Q: What does r2SCAN+D4 give for BrSbTe in Pnma?
A: The cell volume per atom is 33.3 Å³ per atom.

Task: estimate the AMSET (on r2SCAN's bands) result for fischesserite (Ag$_3$AuSe$_2$).
Answer: electron mobility in the photodiode 225.9 cm²/Vs and hole drift mobility in the photodiode 21.2 cm²/Vs

Task: estimate the DFT (r2SCAN) result for In$_2$MgN$_{22}$P$_{12}$ in Pm.
Answer: E$_f$ -0.52 eV atom⁻¹

Task: estimate the Boltzmann equation in r2SCAN result for CuPt-ordered Ga$_{0.5}$Al$_{0.5}$As (temperature: 300).
Answer: Tr(κ$_L$)/3 (r2SCAN, T = 300 K) 42.9 W/(m K), minimum principal component of κ$_{ph}$(300 K) from the BTE at the r²SCAN level 38.16 W/(m K), highest-to-lowest directional ratio of lattice thermal conductivity κ$_l$ at 300 K obtained by solving the BTE with r2SCAN force constants 1.18, mean phonon Γ/ω at 300 K (r2SCAN BTE) 0.32 % and r2SCAN BTE coherent share of κ$_{lat}$ at 300 K 0.15 %
Experimentally, Ga0.5Al0.5As (alloy, F-43m) has a thermal conductivity of 11 W/(m K) (alloy).

Q: What does DFT (r2SCAN) give for B$_4$ScTi in Pmmm (spin-orbit: if heavy)?
A: The ρ(300 K) for 8 nm × 8 nm wire (r2SCAN, SOC-corrected where applicable) is 21.2 μΩ-cm.

Task: estimate the DFT (PBEsol) result for B$_2$TiV in Pmma.
Answer: volumetric mass density 5.22 g cm⁻³, ΔE vs. competing phases 22 meV/atom and total DOS at the Fermi energy 0.51 per eV per atom

Q: What does r2SCAN+U give for CsCuO in Pnma?
A: The calculated bandgap is 1.76 eV.

Q: What does r2SCAN+rVV10 give for Pb$_4$SrTe$_5$ in I4/m?
A: The net spin moment is 0.00 μ_B/atom.

Task: estimate the r2SCAN+U result for B$_7$IO$_{13}$V$_3$ in F$\bar{4}$3c (remark: the magnetic order is undecided).
Answer: net spin moment 0.38 μ_B/atom

Task: estimate the hybrid DFT (HSE06) result for AlNb$_3$O$_6$ in P6$_3$22 (temperature: 300).
Answer: component of the lattice thermal conductivity tensor along c at 300 K (DFT-HSE06, BTE) 12.63 W/(m K)

Q: What does HSEsol give for ilmenite-type LiNbO$_3$ in R$\bar{3}$?
A: The net spin moment is 0.00 μ_B/atom.

Q: What does DFT (PBEsol) give for Cr3Re2C4 in R3m?
A: The net spin moment is 0.00 μ_B/atom.